First-principles data

α-Al2O3 (R-3c), Ta on the Al site (Ta_Al), charge 0, spin 1, about C3 symmetry, nucleus: Ta with 6 O at 2.04 to 2.12 Å, part of the defect and with the most spin
functional: DFT-HSE06
remark: transition-metal guests' couplings missed their lab check; much of the isotropic part may be the PAW potential's error; the PAW potential made test molecules' isotropic parts too large; the orbital term is left out, and may be large; the isotropic part lacks core polarization; in a test radical the isotropic part was over 25% off the all-electron value
isotropic part a_iso of the ¹⁸¹Ta hyperfine tensor: -485 MHz

β-Ga2O3, Ta on the Ga site (Ta_Ga), charge +1, spin 1/2, on the Ga site with 6 O at a mean 2.00 Å, about Cs symmetry, nucleus: Ta with 6 O at 1.97 to 2.14 Å, part of the defect and with the most spin
functional: DD-PBE0 on HSE06 geometries
remark: transition-metal guests' couplings missed their lab check; sensitive to the k-mesh; much of the isotropic part may be the PAW potential's error; the PAW potential made test molecules' isotropic parts too large; rough, as it's sensitive to the k-mesh; the orbital term is left out, and may be large; the isotropic part lacks core polarization
isotropic part a_iso of the ¹⁸¹Ta hyperfine tensor: -303 MHz